First-principles data

Within r²SCAN, tetragonal Zr5Co2Rh (I4/mcm) is found to have an unscreened plasma frequency of 2.36 eV, an rms band velocity at the Fermi level of 2.03 ×10⁵ m/s, a ρ_0λ product of 19.4 ×10⁻¹⁶ Ω m², a smallest intraband plasma frequency of 2.35 eV, an ω_p,max of 2.38 eV and a ρλ product along the best axis of 18.8 ×10⁻¹⁶ Ω m². orthorhombic WMo2NiB3 (Cmcm) was studied in r²SCAN, where its unscreened plasma frequency equals 3.92 eV, its rms band velocity at the Fermi level equals 4.26 ×10⁵ m/s, its ρ_0λ product equals 14.8 ×10⁻¹⁶ Ω m², its smallest intraband plasma frequency equals 3.57 eV, its ω_p,max equals 4.10 eV and its ρλ product along the best axis equals 13.5 ×10⁻¹⁶ Ω m². tetragonal SrYAu (P4/nmm) was studied in r²SCAN, where its unscreened plasma frequency equals 2.75 eV, its rms band velocity at the Fermi level equals 2.73 ×10⁵ m/s, its ρ_0λ product equals 20.3 ×10⁻¹⁶ Ω m², its smallest intraband plasma frequency equals 1.83 eV, its ω_p,max equals 3.11 eV and its ρλ product along the best axis equals 16.1 ×10⁻¹⁶ Ω m². Within r²SCAN, Ca2NiSn2 (Pmmn) is found to have an unscreened plasma frequency of 2.77 eV, an rms band velocity at the Fermi level of 3.94 ×10⁵ m/s, a ρ_0λ product of 28.0 ×10⁻¹⁶ Ω m², a smallest intraband plasma frequency of 1.23 eV, an ω_p,max of 3.80 eV and a ρλ product along the best axis of 15.2 ×10⁻¹⁶ Ω m². MgAgAuGa (F-43m) was studied in r²SCAN, where its unscreened plasma frequency equals 7.61 eV, its rms band velocity at the Fermi level equals 13.3 ×10⁵ m/s and its ρ_0λ product equals 11.5 ×10⁻¹⁶ Ω m². Within r²SCAN, Ti5Rh4Cu (P4/mmm) is found to have an unscreened plasma frequency of 4.24 eV, an rms band velocity at the Fermi level of 3.17 ×10⁵ m/s, a ρ_0λ product of 9.22 ×10⁻¹⁶ Ω m², a smallest intraband plasma frequency of 1.97 eV, an ω_p,max of 5.00 eV and a ρλ product along the best axis of 6.67 ×10⁻¹⁶ Ω m². Within r²SCAN, LaMg9Al3 (C2/m) is found to have an unscreened plasma frequency of 4.08 eV, an rms band velocity at the Fermi level of 6.09 ×10⁵ m/s, a ρ_0λ product of 19.6 ×10⁻¹⁶ Ω m², a smallest intraband plasma frequency of 3.33 eV, an ω_p,max of 5.13 eV and a ρλ product along the best axis of 13.4 ×10⁻¹⁶ Ω m². Within r²SCAN, tetragonal VNi12Cu3 (P4/mmm) is found to have an unscreened plasma frequency of 3.21 eV, an rms band velocity at the Fermi level of 2.25 ×10⁵ m/s, a ρ_0λ product of 13.2 ×10⁻¹⁶ Ω m², a smallest intraband plasma frequency of 2.39 eV, an ω_p,max of 3.55 eV and a ρλ product along the best axis of 11.5 ×10⁻¹⁶ Ω m².